Calculated properties

YPt3P (space group Pm, #6), neutral interstitial Y, 30-site supercell; rev-vdW-DF2; density of states within about 0.4 eV of the Fermi level 0.396 states/eV per atom
Pt2PdNi5 (space group R3m, #160); AM05; density of states within about 0.4 eV of the Fermi level 1.494 states/eV per atom; spin polarisation near the Fermi level -59.03 %; largest spin moment on one atom 0.750 μB
L12 Fe3Ge, Ru at the Ge position, 1 out of 8; DFT-HSE06; density of states within about 0.4 eV of the Fermi level 0.436 states/eV per atom; spin polarisation near the Fermi level -38.18 %; largest spin moment on one atom 3.133 μB
PdNi2Ge2Si (space group P4mm, #99), neutral vacant Pd site, 24-site supercell; DFT (LDA); density of states within about 0.4 eV of the Fermi level 0.480 states/eV per atom
Ta3Cu (space group Pm-3n, #223); DFT-HSE06; density of states within about 0.4 eV of the Fermi level 0.985 states/eV per atom
Pd2CuAl4 (space group P4/mmm, #123), Cd at the Al position, 1 out of 16; DFT-r2SCAN; density of states within about 0.4 eV of the Fermi level 0.294 states/eV per atom
PdCu19 (space group P4/mmm), Li substituting for Cu (site 3 of 8), 2.63% Li; DFT-PBEsol; density of states within about 0.4 eV of the Fermi level 0.311 states/eV per atom
VBiO3 (space group Pnma, #62); DFT-PBEsol; density of states within about 0.4 eV of the Fermi level 0.486 states/eV per atom; spin polarisation near the Fermi level 96.24 %; largest spin moment on one atom 1.559 μB
Ag3Cu4 (space group P1, #1), neutral vacant Ag site (next to 5 Ag and 7 Cu), 35-site supercell; WC; density of states within about 0.4 eV of the Fermi level 0.291 states/eV per atom
Al4Zr2C5 (space group C2/m, #12), Hg at the Al position (site 1 of 2), 1 out of 12; DFT-r2SCAN; density of states within about 0.4 eV of the Fermi level 0.205 states/eV per atom
Sc8Se (space group P-62m); DFT-PBEsol; density of states within about 0.4 eV of the Fermi level 1.197 states/eV per atom
Y2Pd6B (space group P4/mmm, #123), neutral vacant Pd site (13-fold site), 36-site supercell; rMS-RPBEl; density of states within about 0.4 eV of the Fermi level 0.350 states/eV per atom
Y6In5Ga (space group Cmmm, #65); DFT-r2SCAN; density of states within about 0.4 eV of the Fermi level 0.532 states/eV per atom
NiAgCu2 (space group P4/mmm, #123), neutral Ni on the Cu site, 32-site supercell; AM05; density of states within about 0.4 eV of the Fermi level 0.792 states/eV per atom
ScRhPt2 (space group P4/mmm), Mg substituting for Sc, 1 in 8; DFT (LDA); density of states within about 0.4 eV of the Fermi level 0.821 states/eV per atom
rhombohedral Sb (space group R-3m), Au substituting for Sb, 1.85% Au; DFT-r2SCAN; density of states within about 0.4 eV of the Fermi level 0.233 states/eV per atom
TiMo2S3Se3 (space group Cm, #8); rVV10; density of states within about 0.4 eV of the Fermi level 0.439 states/eV per atom
MgNi2P2 (space group I4/mmm, #139), Cu at the Ni position, 1 out of 10; DFT-HSE06; density of states within about 0.4 eV of the Fermi level 0.277 states/eV per atom
CoMnO3 (space group R-3); DFT-PBEsol; density of states within about 0.4 eV of the Fermi level 0.498 states/eV per atom; largest spin moment on one atom 2.346 μB
ZrTi2TaN4 (space group P2/m, #10); DFT (LDA); density of states within about 0.4 eV of the Fermi level 0.414 states/eV per atom
TiMo3S5Se3 (space group Cm, #8), In at the Mo position (site 3 of 3), 1 out of 6; r²SCAN+rVV10; density of states within about 0.4 eV of the Fermi level 0.307 states/eV per atom
VNi6In (space group P4/mmm, #123); DFT-r2SCAN (remark: doubtful: the average over energy may be far from the value at the Fermi level itself, and can even change the other way); density of states within about 0.4 eV of the Fermi level 0.642 states/eV per atom
In4NP2As (space group Pmm2, #25), S at the P position, 1 out of 8; DFT-r2SCAN; density of states within about 0.4 eV of the Fermi level 0.102 states/eV per atom
Sr2AuGa4Ge3 (space group P-4m2, #115), Hg at the Au position, 1 out of 4; DFT-r2SCAN; density of states within about 0.4 eV of the Fermi level 0.283 states/eV per atom